Calculated properties

Formula	Symmetry	Case	measured	Functional	Remark	Result
(11-20) Ca1 Cu2 Ge2 Sc1 surface	P-3m1	6.3 Å film	-	hybrid DFT (HSE06)	-	calculated energy gap 0.00 eV
Bi1 La1 O6 Ru2	Imm2	-	-	DFT (r2SCAN)	-	cell length a 5.513 angstrom; b 7.923 angstrom; unit-cell edge length c 5.682 angstrom
ordered In0.25Ga0.75Se0.875S0.125	Cm	2D slab, 2 layers	-	PBEsol+D3(BJ)	doubtful	ionization potential 5.34 eV
Mg2 O8 P2 Sr1	P-3	-	-	DFT-PBEsol	-	G_VRH 27.42 GPa; isotropic Young's modulus in the Voigt–Reuss–Hill (VRH) scheme 73.72 GPa; C11 120.4 GPa; C12 58.47 GPa; C13 59.28 GPa
Hg1 S4 Te2 Zn5	R3	Cl-on-S substitution (site 1 of 2), 1 in 8	-	DFT (LDA)	-	calculated largest Eg near the Fermi energy 0.323 eV; calculated energy gap between occupied and unoccupied states 0.000 eV
Pb7 Se6 Te1	P-1	neutral vacant Pb site (site 4 of 4), 28-atom cell, from the pure elements	-	AM05	doubtful: it includes the strain energy of another functional's geometry	E_f 2.18 eV
(10-10) Ru1 Ti4 surface	R-3m	7.7 Å film	-	hybrid DFT (HSE06)	-	density of states N(E) averaged over approximately EF ± 0.2 eV 0.513 states/eV per atom
MoRh4Pt4	I4/mmm	-	-	DFT (r2SCAN)	-	density of states N(E) averaged over approximately EF ± 0.2 eV 0.943 states/eV per atom
Pt1 Ta5 W4	P4/mmm	-	-	DFT (r2SCAN)	-	average volume per atom 16.8 Å3/atom
Fe7Co5Ni2	P4/mmm	-	-	OFR2	-	density of states N(E) averaged over approximately EF ± 0.4 eV 0.877 states/eV per atom; spin polarization near the Fermi level -66.51 %; maximum local spin moment 2.894 μB
Ac1 O1 Sb1 Se2	P4/nmm	2D slab, 1 layer	-	r2SCAN+rVV10	-	electron affinity χ 4.93 eV
C1 Ge8 Sn1	Cm	-	-	DFT (r2SCAN)	-	mean nearest-neighbour (NN) separation for germanium 2.351 angstrom
(101) Ge3 Ti4 V1 surface	I4/mcm	6.6 Å film	-	DFT (r2SCAN)	-	E_surf 2.00 J m⁻²
N1 Ni6 Zn2	Fm-3m	-	-	hybrid DFT (HSE06)	doubtful: it includes the strain energy of another functional's geometry	formation energy per atom -0.12 eV/atom
La3InSn3	P-1	-	-	DFT (r2SCAN)	-	density of states N(E) averaged over approximately EF ± 0.4 eV 0.644 states/eV per atom
(100) Co4 Ga1 Mn3 surface	I4/mmm	6.0 Å film	-	DFT (r2SCAN)	-	density of states N(E) averaged over approximately EF ± 0.2 eV 0.574 states/eV per atom; spin polarization near the Fermi level -15.07 %; maximum local spin moment 3.615 μB
(110) Mg1 Ni4 Sc5 surface	P4/mmm	4.5 Å film	-	hybrid DFT (HSE06)	doubtful: it includes the strain energy of another functional's geometry	E_surf 1.20 J m⁻²
Ba3SrAu4Sn2	C2	-	-	SCAN+rVV10	doubtful: it includes the strain energy of another functional's geometry	Ba2Au2Sn–Sr2Au2Sn mixing energy (Immm endmembers as reference) 6.570 meV/atom
C11b Cr2Al	I4/mmm	Ge substituting for Al, 1 in 9	-	hybrid DFT (HSE06)	-	density of states N(E) averaged over approximately EF ± 0.4 eV 0.462 states/eV per atom
Pb2 Pt1	I4/mcm	As-on-Pb substitution, 1 in 16	-	WC	-	density of states N(E) averaged over approximately EF ± 0.4 eV 0.492 states/eV per atom
C5 Nb1 Zr4	R-3m	-	-	PET-OMAD-S (machine-learned potential)	-	bulk modulus K 230 GPa
(101) Nb2 Pt1 surface	I4/mcm	6.0 Å film	-	HISS	doubtful: it includes the strain energy of another functional's geometry	E_surf 2.73 J m⁻²
(100) Au4 In1 Sb2 Sn1 surface	I4/mmm	14.1 Å film	-	DFT (r2SCAN)	doubtful	density of states N(E) averaged over approximately EF ± 0.2 eV 0.465 states/eV per atom
Cu8Ti2Pt	C2/m	-	-	DFT (r2SCAN)	-	density of states N(E) averaged over approximately EF ± 0.4 eV 0.534 states/eV per atom; spin polarization near the Fermi level 7.23 %; maximum local spin moment 0.454 μB; Cu8Ti3–Cu8Pt3 mixing energy (C2/m endmembers as reference) 0.063 meV/atom
Ge1 Si5	Cc	P-on-Si substitution (site 3 of 5), 1 in 60	-	DFT (r2SCAN)	-	average bond length at the dopant site (4 nearest neighbors) 2.347 angstrom; relative change in volume per atom -0.379 %
Al1 Cr3 Hf2	R-3m	Ge-on-Al substitution, 1 in 4	-	r2SCAN+SOC	-	density of states N(E) averaged over approximately EF ± 0.4 eV 1.024 states/eV per atom
Pt2 Si1	P31m	Cr-on-Si substitution (9-fold site), 1 in 9	-	DFT (LDA)	-	density of states N(E) averaged over approximately EF ± 0.4 eV 0.373 states/eV per atom; spin polarization near the Fermi level 40.84 %; total spin magnetic moment of the cell 2.003 μB; maximum local spin moment 1.969 μB
Bi1 Fr9 Sb2	Immm	-	-	DFT-PBEsol	-	average volume per atom 50.0 Å3/atom
Pt1 Rh2 Ru1	P4mm	-	-	DFT (LDA)	-	calculated energy gap 0.00 eV
(110) Ag1 Cu1 La1 Y1 surface	P4mm	5.0 Å film	-	SevenNet-l3i5 (machine-learned potential)	-	E_surf 0.52 J m⁻²
Gd2Ti2O7 pyrochlore	-	P-on-O substitution (next to 4 Gd), 1 in 28	undoped Gd2Ti2O7 (cubic pyrochlore, Fd-3m): band gap 3.5 eV	DFT-PBEsol	-	calculated largest Eg near the Fermi energy 1.387 eV; calculated energy gap between occupied and unoccupied states 0.254 eV
cubic Hf3N4	I-43d	Bi substituting for Hf, 1 in 12	-	vdW-DF-cx	doubtful: it includes the strain energy of another functional's geometry	ΔE_sub 8.10 eV